rutile-type TiO2–HfO2 superlattice with (100) interfaces, 1 and 1 cation planes in turn, stress-free, space group Cmm2, the ideal rutile cell's axes by PBEsol (remark: the same calculation in r2SCAN+rVV10 missed its lab check; the cell is polar, so this may be a frozen ferroelectric's response; its symmetry isn't settled; undoped rutile TiO2 comes out much too soft) -> soft-mode frequency ωs in the a direction 184 cm^-1, soft-mode wavenumber along b 184 cm^-1, wavenumber of the soft transverse optical phonon polarised along c 302 cm^-1, relative weight of the soft mode in the phonon part of the permittivity (E ∥ a) 0.42, fractional soft-mode contribution to ε_ion along b 0.42, c-axis soft-mode contribution normalized to the c-axis ionic dielectric constant 0.92
TiO2 (anatase, 8 f.u.) with Lu on 1 of the Ti sites and 1 H in interstitial positions, lowest arrangement found, stress-free, space group Cm, the ideal anatase cell's axes a ≤ b by LDA (remark: the same calculation in r2SCAN+rVV10 missed its lab check) -> soft-mode frequency ωs in the a direction 150 cm^-1, soft-mode wavenumber along b 108 cm^-1, wavenumber of the soft transverse optical phonon polarised along c 367 cm^-1, relative weight of the soft mode in the phonon part of the permittivity (E ∥ a) 0.14, fractional soft-mode contribution to ε_ion along b 0.34, c-axis soft-mode contribution normalized to the c-axis ionic dielectric constant 0.51